{"formula": "cassiterite (tin dioxide)", "case": "V(O) (q = 0), 24-atom simulation cell", "xc": "HSE06@PBE", "calculated max. energy gap near EF [eV]": 1.777, "calculated gap between the highest occupied and lowest unoccupied levels [eV]": 1.777, "expt.": "undoped SnO2 (tetragonal, P42/mnm): band gap = 3.6 eV"}
{"formula": "Mg3ZnO4", "sg": "C2/m", "xc": "PBE0", "calculated max. energy gap near EF [eV]": 5.532, "calculated gap between the highest occupied and lowest unoccupied levels [eV]": 5.532}